At the rev-vdW-DF2 level, acac adsorbed on Ru(10-11) (acac: acetylacetonate) shows a minimum adsorbate–surface C–Ru distance of 2.11 angstrom, a minimum adsorbate–surface H–Ru distance of 1.91 angstrom, a minimum adsorbate–surface O–Ru distance of 2.10 angstrom, a C–H bond length in the adsorbate of 1.17 angstrom, a longest C-C bond length in the adsorbate of 1.51 angstrom and a C–O bond length in the adsorbate of 1.38 angstrom.